First-principles data

Within DFT (r2SCAN), Sr2Be3Al2O8 (space group Pmn21) is found to have a ρ of 3.87 g/cm3, a formation energy with respect to competing phases of 104 meV/atom and an energy of cohesion of 6.04 eV/atom.
FeOsIrGe (space group F$\bar{4}$3m) was studied in DFT (r2SCAN), where its ρ equals 15.53 g/cm3, its formation energy with respect to competing phases equals 207 meV/atom, its energy of cohesion equals 5.94 eV/atom and its Fermi-level density of states equals 0.49 per eV per atom.
Within r2SCAN+rVV10, Ga$_2$P$_2$HCl (space group Pmn2$_1$) is found to have a ρ of 3.34 g/cm3, a formation energy with respect to competing phases of 16 meV/atom and an energy of cohesion of 3.42 eV/atom.
Within r2SCAN+U+rVV10, CsMoTcO$_7$ (space group Pmn2$_1$) is found to have a ρ of 4.67 g/cm3 and a formation energy with respect to competing phases of 33 meV/atom.
Within r2SCAN+rVV10, InGa$_2$AlO$_6$ (space group Pna2$_1$) is found to have a ρ of 5.92 g/cm3, a formation energy with respect to competing phases of 45 meV/atom and an energy of cohesion of 5.31 eV/atom.
Within DFT (r2SCAN), Na2W4O13 (space group P-1) is found to have a ρ of 6.27 g/cm3, a formation energy with respect to competing phases of -6 meV/atom and an energy of cohesion of 6.07 eV/atom.
SrNiO2 (space group Pnma) (no spin) was studied in DFT (r2SCAN), where its ρ equals 5.02 g/cm3 and its energy of cohesion equals 5.12 eV/atom.
Within DFT (r2SCAN), Sc$_5$Pd$_9$ZnSn$_4$ (space group I$\bar{4}$) is found to have a ρ of 8.47 g/cm3, a formation energy with respect to competing phases of 2 meV/atom, an energy of cohesion of 4.62 eV/atom and a Fermi-level density of states of 0.48 per eV per atom.
Within DFT-PBEsol, Cu$_2$Se (space group P$\bar{3}$m1) is found to have a ρ of 7.05 g/cm3, a formation energy with respect to competing phases of 49 meV/atom and a Fermi-level density of states of 0.06 per eV per atom. When Cu2Se (cubic, Fm-3m) is measured, the density is 6.749 g/cm³ (303 K).
Ca$_3$B$_2$N$_4$ (space group Pm$\bar{3}$m) was studied in DFT (r2SCAN), where its ρ equals 2.59 g/cm3, its formation energy with respect to competing phases equals 27 meV/atom and its energy of cohesion equals 5.53 eV/atom. When Ca3B2N4 (β, cubic, Im-3m) is measured, the density is 2.511 g/cm³ (calculated from X-ray cell).
Within DFT (r2SCAN), Ba$_2$CaH$_6$ (space group Fm$\bar{3}$m) is found to have a ρ of 3.47 g/cm3, a formation energy with respect to competing phases of 192 meV/atom and an energy of cohesion of 2.70 eV/atom.
Within r2SCAN+rVV10, TlMg$_3$In$_5$Te$_{12}$ (space group I$\bar{4}$) is found to have a ρ of 5.34 g/cm3, a formation energy with respect to competing phases of 32 meV/atom and an energy of cohesion of 3.00 eV/atom.
Within DFT (r2SCAN), V2IrB2 (space group Pnnm) is found to have a ρ of 10.36 g/cm3, a formation energy with respect to competing phases of 48 meV/atom, an energy of cohesion of 6.50 eV/atom and a Fermi-level density of states of 0.50 per eV per atom.
MnGeO$_4$ (space group P4/m) was studied in DFT (r2SCAN), where its ρ equals 4.70 g/cm3, its formation energy with respect to competing phases equals 43 meV/atom and its energy of cohesion equals 4.95 eV/atom.
Within DFT (r2SCAN), KW$_3$Si$_6$N$_{12}$ (space group P$\bar{6}$2m) is found to have a ρ of 5.02 g/cm3, a formation energy with respect to competing phases of 26 meV/atom, an energy of cohesion of 6.05 eV/atom and a Fermi-level density of states of 0.09 per eV per atom.
Within DFT (r2SCAN), InSn2S4 (space group Cmmm) is found to have a ρ of 4.71 g/cm3, a formation energy with respect to competing phases of 58 meV/atom, an energy of cohesion of 3.49 eV/atom and a Fermi-level density of states of 0.26 per eV per atom.
W$_6$PoSe$_5$S$_6$ (space group C2/m) was studied in r2SCAN+D4, where its ρ equals 8.70 g/cm3.
Within DFT (r2SCAN), AlAsO4 (space group P21/c) is found to have a ρ of 4.04 g/cm3, a formation energy with respect to competing phases of 20 meV/atom and an energy of cohesion of 5.13 eV/atom. When AlAsO4 (alarsite, P3121) is measured, the density is 3.32 g/cm³.
scheelite-type YVO$_4$ was studied in r2SCAN+U, where its ρ equals 4.78 g/cm3 and its formation energy with respect to competing phases equals 22 meV/atom. Experiment gives YVO4 (I41/amd) a density of 4.22 g/cm³ (298 K).
OsIrSiP$_3$ (space group Pm) was studied in DFT (r2SCAN), where its ρ equals 9.28 g/cm3, its formation energy with respect to competing phases equals 105 meV/atom and its energy of cohesion equals 5.59 eV/atom.
BiSc$_3$(BO$_3$)$_4$ (space group R$\bar{3}$) was studied in DFT (r2SCAN), where its ρ equals 4.49 g/cm3 and its energy of cohesion equals 6.61 eV/atom.
MgSbF$_5$ (space group P2$_1$/c) was studied in DFT (r2SCAN), where its ρ equals 4.17 g/cm3, its formation energy with respect to competing phases equals 39 meV/atom and its energy of cohesion equals 4.26 eV/atom.
CuVO4 (space group Pbcn) was studied in r2SCAN+U, where its ρ equals 4.26 g/cm3 and its formation energy with respect to competing phases equals 129 meV/atom.
MgTiCu (space group P4/nmm) was studied in DFT (r2SCAN), where its ρ equals 4.60 g/cm3, its formation energy with respect to competing phases equals 0 meV/atom, its energy of cohesion equals 3.53 eV/atom and its Fermi-level density of states equals 0.35 per eV per atom.
GeSb2Br2 (space group P-3m1) was studied in r2SCAN+rVV10, where its ρ equals 4.90 g/cm3, its formation energy with respect to competing phases equals 69 meV/atom and its energy of cohesion equals 2.82 eV/atom.
Sr2PtO4 (space group P-62m) was studied in DFT (r2SCAN), where its ρ equals 7.48 g/cm3, its formation energy with respect to competing phases equals 78 meV/atom and its energy of cohesion equals 4.99 eV/atom.
CuPS (space group P213) was studied in DFT (r2SCAN), where its ρ equals 4.43 g/cm3, its formation energy with respect to competing phases equals 211 meV/atom, its energy of cohesion equals 3.50 eV/atom and its Fermi-level density of states equals 0.51 per eV per atom.
PbO (space group Ibam) was studied in DFT (r2SCAN), where its ρ equals 9.00 g/cm3, its formation energy with respect to competing phases equals 12 meV/atom and its energy of cohesion equals 4.06 eV/atom. Measurements on PbO (phase not stated) find a density of 9.53 g/cm³ and a cohesive energy of 661.5 kJ/mol (298.15 K, atomisation enthalpy at 298 K).
cubic pyrochlore Bi$_2$Ti$_2$O$_7$ was studied in DFT (r2SCAN), where its ρ equals 7.56 g/cm3, its formation energy with respect to competing phases equals 56 meV/atom and its energy of cohesion equals 5.45 eV/atom.
Within DFT (r2SCAN), MgCdTeS (space group I4/mmm) is found to have a ρ of 4.09 g/cm3, a formation energy with respect to competing phases of 279 meV/atom and an energy of cohesion of 2.85 eV/atom.
Within DFT (r2SCAN), CuScTi$_2$N$_4$ (space group P$\bar{3}$m1) is found to have a ρ of 4.93 g/cm3, a formation energy with respect to competing phases of 51 meV/atom and an energy of cohesion of 6.05 eV/atom.
Within DFT (r2SCAN), YAgTe$_2$ (space group P$\bar{4}$2$_1$m) is found to have a ρ of 6.27 g/cm3, a formation energy with respect to competing phases of 5 meV/atom and an energy of cohesion of 3.98 eV/atom. As measured, it has a density of 6.45 g/cm³ (tetragonal, AgGdTe2 type, X-ray).